We ran r²SCAN on wurtzite GaN with Zn on 12.5% of the cation sites and Zr on 12.5% of the cation sites (stress-free, one quasi-random Ga36Zn6Zr6N48 cell, single domain) (remark: not checked against measurements) and found that its elastic modulus C11 is 306 GPa, its elastic modulus C12 is 135 GPa, its elastic modulus C13 is 111 GPa, its elastic modulus C33 is 282 GPa and its elastic modulus C44 is 81 GPa.